First-principles data

| crystal | symmetry | system | method | remark | result |
|---|---|---|---|---|---|
| gas-phase reaction Ru(hfac)3 + H2O → Ru(OH)(hfac)2 + Hhfac | - | hfac: hexafluoroacetylacetonato | transition-state theory on ωB97M-V//PBE0-D3(BJ) | not checked against measurements; the saddle lies below the separated products; a lower saddle may have been missed; the barrier from the reactants' complex may be much higher | common logarithm of the pseudo-unimolecular rate constant in s⁻¹ at 200 °C with the co-reactant at 100 Pa -8.3; common logarithm of the pseudo-unimolecular rate constant in s⁻¹ at 300 °C with the co-reactant at 100 Pa -6.4; common logarithm of the pseudo-unimolecular rate constant in s⁻¹ at 400 °C with the co-reactant at 100 Pa -5.1 |
| SiH4 coadsorbed with a pre-existing CH3CH(CH3)O adlayer (4.4 per nm²) on Si-terminated C54-TiSi2(111) | - | surface cell area 1.36 nm² | rev-vdW-DF2 | this method missed its lab check on clean surfaces; the surface itself rearranges; the layer rearranges into a lower form than its reference; an adsorbed state may be short-lived; it may split as it lands; the search may have missed a lower arrangement of the layer | surface binding energy of the adsorbate, Eb (negative if bound) -0.15 eV |
| amorphous SiO2 slab bearing 4.1 OH per square nanometer of surface | - | band of the bend of CH bonded to two C and Hf (mixed with the C-C stretch of CH bonded to two C and Hf; the highest in wavenumber of 6 such; 2 modes per cell) at the reacting site after the step O-H* + O-Hf(C5H5)(NMe2)2* → (O)2Hf(C5H5)(NMe2)* + HNMe2 (earlier: HfCp(NMe2)3 binds at O-H and loses NMe2 as HNMe2), cell area 1.5 nm² | rev-vdW-DF2 | not checked against measurements; one small patch, and a learned potential made the glass; the product may have lower forms | surface-normal component of the infrared intensity per cell 0.7 km/mol |
| clean Cu(111) surface | - | reaction HfCl4 → HfCl3* + Cl* at a full inhibitor layer of benzotriazole (bound by benzotriazole → C6H4N3* + ½ H2; 4.7 per nm²), less one molecule per cell,, 1.48 nm² supercell | r2SCAN+rVV10 | the inhibitors move aside, over an unknown barrier | QTAIM charge of the reacting Hf atom at the transition state 2.27 e; QTAIM charge of the reacting Cl atom at the transition state -0.55 e |
| ionization equilibrium C9H7NO ⇌ H⁺ + C9H6NO⁻ (aqueous) | - | ligand, in any protonation state: 8-hydroxyquinolinate | ωB97M-V/SMD//B3LYP-D4 with 12 explicit outer waters | the method's mean absolute error on like measurements is 1.1 log units | −log Ka at 25 °C 7.5; standard reaction free energy ΔG° at 25 °C 43.0 kJ/mol |
| β-Si3N4(0001) with 6.0 NH2 and 6.0 NH per nm² | - | band of the N-H stretch of NH bonded to two Si (one mode per cell) at the reacting site after the step N-H* + MoCl5 → N-MoCl4* + HCl, 1.5 nm² cell | PBEsol | not checked against measurements; the product may have lower forms | surface-normal component of the infrared intensity per cell 24 km/mol |
| ruthenium | P63/mmc | open [1-100] step on the (0001) surface, stepped (11-26) face without reconstruction, monolayer steps, 4.0 Å terrace width, two alternating steps averaged, mean of the 6-coordinate Ru atoms counting bonds up to 3.15 Å | PBEsol | - | atomic shift from the bulk-truncated position perpendicular to the vicinal plane (positive toward the vacuum) -0.18 Å; average change from bulk in the lengths of bonds to neighboring atoms -3.4 %; occupied d-band center relative to the Fermi level -2.51 eV |
| precursor complex in the gas-phase ligand metathesis of GaF3 with SiH2Cl2 giving GaClF2 and SiH2ClF | - | singlet state | ωB97M-V//ωB97X-D3(BJ) | not checked against measurements | H_rel (298 K, separated reactants as zero) -56.2 kJ/mol |